Computed values

[r²SCAN+D3(BJ)] Sr2OsGaO6 [Fm-3m, no. 225] (remark: not the ground state; doubtful: it includes the strain energy of another functional's geometry): heat of formation = -2.34 eV/atom
[MACE-MPA-0 (machine-learned potential)] PdFe [Pm-3m] (remark: not the ground state): cell volume per atom = 14.4 Å³ per atom